{"formula": "gamma''-FeN (110) surface", "case": "10.5 Å thick", "xc": "r²SCAN", "remark": "doubtful: it includes the strain energy of another functional's geometry", "surface energy [J/m²]": 1.9}
{"formula": "YTaC2 (11-20) surface", "sg": "R-3m, no. 166", "case": "6.5 Å thick", "xc": "LDA", "surface energy [J/m²]": 2.7}
{"formula": "ScTaGa2Si2", "sg": "C2", "case": "(100) surface, 8.9 Å film", "xc": "PBE", "surface energy [J/m²]": 1.1}
{"formula": "Ti2SeS (100) surface", "sg": "Imm2, no. 44", "case": "6.6 Å thick", "xc": "PBEsol", "surface energy [J/m²]": 1.6}
{"formula": "WMo (010) surface", "sg": "Imma, no. 74", "case": "8.9 Å thick", "xc": "PBEsol", "surface energy [J/m²]": 3.4}
{"formula": "MnFe2 (001) surface", "sg": "Fmmm, no. 69", "case": "6.0 Å thick", "xc": "PET-OMat-S (machine-learned potential)", "surface energy [J/m²]": 2.5}
{"formula": "Bi2O3", "sg": "P-421c", "case": "(001) surface, 8.3 Å film", "xc": "optB88-vdW", "remark": "doubtful: it includes the strain energy of another functional's geometry", "surface energy [J/m²]": 0.8}
{"formula": "BaFe2S4 (100) surface", "sg": "I4/m, no. 87", "case": "3.6 Å thick", "xc": "RPBE", "remark": "doubtful: it includes the strain energy of another functional's geometry", "surface energy [J/m²]": 0.1}